ψ-Au₃In₂, biaxial ε_∥ = +1.2%, (0001) plane / PBE / out-of-plane strain normal to (0001): -0.800 %
hafnium cobalt iridium silicide HfCoIrSi₂ (Cmme) / PET-OMat-S (machine-learned potential) (remark: without LO-TO splitting) / highest phonon wavenumber at q = 0 (without LO–TO splitting): 528 cm^-1
2H-SnS₂ (P3̄m1), -0.5% strain applied along the [11̄00] axis / PBE+D3(BJ) / energy difference ΔE with respect to the unstrained lattice: 0.211 meV per atom / uniaxial stress (tension positive): -0.570 GPa
hexagonal Gd2O3 (P-3m1) / PBEsol / highest spin moment of any atom: 7.008 μ_B
gold gallium sulfide AuGaS₂ (P3m1) / r2SCAN+D3(BJ) / ρ_calc: 6.223 g cm⁻³ / mean nearest-neighbor separation: 2.368 Å / lattice parameter a: 3.924 Å / c: 13.24 Å / mean distance d_avg of the 4 nearest atoms from the Au site: 2.354 Å
TiGeO4 (Pmn21) / MACE-MPA-0 (machine-learned potential) / atomic volume: 10.2 Å^3/atom
ruthenium vanadium oxide RuVO₄ (Cmmm), biaxial ε_∥ = -0.5%, (001) plane / PBEsol / density of states N(E) averaged over approximately E_F ± 0.2 eV: 0.586 states/eV per atom / energy difference ΔE with respect to the unstrained lattice: 0.851 meV per atom / mean in-plane stress σ_∥ (positive = tensile): -2.243 GPa
ordered Hf₀.₄Zr₀.₆C (R3̄m) / MACE-MPA-0 (machine-learned potential) / softest optical mode frequency at q = 0 (negative if unstable): 88.24 cm^-1
t-ZrO₂, biaxial ε_∥ = -3%, (110) plane / B3LYP / calculated lowest direct bandgap: 5.866 eV [observed: ZrO2 (tetragonal, P42/nmc): smallest direct gap = 5.87 eV (film, nanostructure, 5 nm layers in Al2O3 nanolaminate, Al2O3 absorption subtracted, optical transmission and reflection)]
ordered Al₀.₅Ga₀.₅As (Pmn2₁) / PBEsol / relative energy E_rel (reference: Pm ordering): 0.090 meV per atom
NaCa₂LaTi₄O₁₂ (P4̄2m) / revPBE / calculated lowest direct bandgap: 1.880 eV
ordered Zr₀.₅Ti₀.₅Ge (Amm2), +0.75% strain applied along the [100] axis / PET-OMat-S (machine-learned potential) / energy difference ΔE with respect to the unstrained lattice: 0.425 meV per atom / uniaxial stress (tension positive): 0.980 GPa